Formula & Space group & Theory & Net magnetic moment [μB/atom] \\
\hline
MgBiO$_2$Br & Cmcm, No. 63 & HSE06 & 0.00 \\
Ga$_4$CoCa$_2$Ge$_2$ & I4/mmm, No. 139 & r²SCAN & 0.00 \\
Zn$_3$Pt$_2$Sr & P6/mmm, No. 191 & r²SCAN & 0.00 \\
Cs2I3(HF2) & C2/m & rev-vdW-DF2 & 0.00 \\
TiNa$_2$Se$_2$S & C2/c, No. 15 & r2SCAN+rVV10 & 0.00 \\
PdCs$_2$As$_2$ & Cmcm, No. 63 & r2SCAN+rVV10 & 0.00 \\
Nb$_2$N & Pnnm, No. 58 & r²SCAN & 0.00 \\
Lu2Ru & I4/mmm & PBEsol & 0.00 \\
YGaGe & P-6m2 & r²SCAN & 0.00 \\
PbNi$_2$Lu & Fm$\bar{3}$m, No. 225 & r²SCAN & 0.00 \\
K4CaZnO4 & I222 & r²SCAN & 0.00 \\
Ca3Re2N6 & I4/mmm & PBEsol & 0.00 \\
MoMgSr$_2$N$_4$ & I$\bar{4}$, No. 82 & r²SCAN & 0.00 \\
Ga$_2$BeS$_4$ & I$\bar{4}$, No. 82 & r²SCAN & 0.00 \\
Th$_2$ZnMgN$_4$ & Pmc2$_1$, No. 26 & r²SCAN & 0.00 \\
BiPbTlBa & Pmmm, No. 47 & r2SCAN+rVV10 & 0.00 \\
CuSrSb & P6$_3$/mmc, No. 194 & r2SCAN+rVV10 & 0.00 \\
ThIrP & P63/mmc & r²SCAN & 0.00 \\
NiRaO$_2$ & Cmcm, No. 63 & r2SCAN+rVV10 & 0.00 \\
Cd(OH)2 & Fdd2 & r2SCAN+D4 & 0.00 \\
Pd$_2$GeSb & P$\bar{6}$m2, No. 187 & PBEsol & 0.00 \\
Zn$_2$Y & Fd$\bar{3}$m, No. 227 & PBEsol & 0.00 \\
BeHgF$_2$ & Fd$\bar{3}$m, No. 227 & HSE06+D3 & 0.00 \\
AuKI$_2$ & I4/mcm, No. 140 & r2SCAN+rVV10 & 0.00 \\